crystal & system & theory & remark & (+/0) level relative to the valence band maximum [eV] & (+/0) level's depth below the conduction band minimum [eV] \\
\hline
rhombohedral AlBiO3 & substitutional chlorine on the oxygen site (Cl_{O}) & r2SCAN with HSE06 band edges & further charges may be stable & 4.13 & 0.01 \\